{"formula": "HfPdCoGa", "sg": "F-43m", "xc": "DFT-HSE06", "K_0 [GPa]": 156}
{"formula": "perovskite-type LaRh₃B", "xc": "DFT-PBEsol", "K_0 [GPa]": 186}
{"formula": "TaNb₃Pd₂Si₄", "sg": "Cm", "xc": "PET-OMat-S (machine-learned potential)", "K_0 [GPa]": 191}
{"formula": "Bi₃O₄Br", "sg": "P4/mmm", "xc": "vdW-DF3-opt2", "K_0 [GPa]": 67}
{"formula": "Nb₃VSe₈", "sg": "P6̄m2", "xc": "r2SCAN+D3(BJ)", "K_0 [GPa]": 44}
{"formula": "Co₃Ni₂Si₅", "sg": "P4/mmm", "xc": "DFT-HSE06", "K_0 [GPa]": 218}
{"formula": "Sr₂GeO₂Se₂", "sg": "C2/m", "xc": "MACE-MPA-0 (machine-learned potential)", "K_0 [GPa]": 52}
{"formula": "LiAg2VS3Se", "sg": "Cm", "xc": "DFT-PBEsol", "K_0 [GPa]": 21}
{"formula": "TaCo₄Al₅", "sg": "P4/mmm", "xc": "DFT-r2SCAN", "K_0 [GPa]": 190}
{"formula": "Sr₂PI", "sg": "R3̄m", "xc": "DFT-HSE06", "K_0 [GPa]": 30}
{"formula": "Nb₅MnPt₄", "sg": "P4/mmm", "xc": "DFT-PBEsol", "K_0 [GPa]": 246}
{"formula": "Pb₃GeSn₂", "sg": "P3m1", "xc": "MACE-MPA-0 (machine-learned potential)", "K_0 [GPa]": 30}